Calculated properties

Compound; Space group; Case; observed; Functional; Result
cubic BaF2; Fm-3m; -; -; revTPSS; wavenumber of the lowest-lying optical phonon at the Brillouin zone centre (negative if imaginary) 183.8 cm-1
tetragonal diplatinum silicide; -; under biaxial strain of -0.5% in the (001) plane; -; PET-OMAD-S (machine-learned potential); wavenumber of the lowest-lying optical phonon at the Brillouin zone centre (negative if imaginary) 156.1 cm-1
GaAl7P8; #6; under uniaxial strain of +2% in the [010] direction; -; r2SCAN; "wavenumber of the lowest-lying optical phonon at the Brillouin zone centre (negative if imaginary) 101.5 cm-1; average ε_∞ 7.632; static refractive index n(0) averaged over directions 2.763"
chalcopyrite CGSe; #122; +1.5% biaxial strain in (001), no Poisson relaxation; -; MACE-MPA-0+D3(BJ) (machine-learned potential); wavenumber of the lowest-lying optical phonon at the Brillouin zone centre (negative if imaginary) 63.28 cm-1
MgAg3; P63/mmc; -; -; PET-OMat-S (machine-learned potential); wavenumber of the lowest-lying optical phonon at the Brillouin zone centre (negative if imaginary) 66.95 cm-1
SnCd2Se3; #139; -; -; PET-OMAD-S (machine-learned potential); wavenumber of the lowest-lying optical phonon at the Brillouin zone centre (negative if imaginary) 30.48 cm-1
SrCaO2; #166; -; -; r2SCAN; wavenumber of the lowest-lying optical phonon at the Brillouin zone centre (negative if imaginary) 140.2 cm-1
BaPbZr2O6; #25; -; -; PBEsol; wavenumber of the lowest-lying optical phonon at the Brillouin zone centre (negative if imaginary) 43.35 cm-1
TaPd3; #221; -; -; PET-OMat-S (machine-learned potential); wavenumber of the lowest-lying optical phonon at the Brillouin zone centre (negative if imaginary) 96.17 cm-1
Pt3Te2; -; freestanding sheet, in-plane ε_xx = ε_yy = +2%; -; PET-OMat-S (machine-learned potential); wavenumber of the lowest-lying optical phonon at the Brillouin zone centre (negative if imaginary) -43.46 cm-1
In2Ga3N5; #160; -; -; GFN1-xTB (tight binding); wavenumber of the lowest-lying optical phonon at the Brillouin zone centre (negative if imaginary) 48.50 cm-1
rock-salt barium monosulfide; #225; under uniaxial strain of +1% in the [001] direction; unstrained BaS (rock-salt, Fm-3m): electronic permittivity = 4.64; PBEsol; "wavenumber of the lowest-lying optical phonon at the Brillouin zone centre (negative if imaginary) 132.5 cm-1; average ε_∞ 4.983"
Sc3TiN4; #221; -; -; r2SCAN; wavenumber of the lowest-lying optical phonon at the Brillouin zone centre (negative if imaginary) 224.6 cm-1
InGaTe2; R-3m; -; -; LDA; wavenumber of the lowest-lying optical phonon at the Brillouin zone centre (negative if imaginary) 88.42 cm-1
manganomanganic oxide; #227; -; -; CHGNet 0.3.0 (machine-learned potential); wavenumber of the lowest-lying optical phonon at the Brillouin zone centre (negative if imaginary) -451.2 cm-1
ZnSiN2; R3m; -; -; PET-MAD-S 1.6+D3(BJ) (machine-learned potential); wavenumber of the lowest-lying optical phonon at the Brillouin zone centre (negative if imaginary) 180.9 cm-1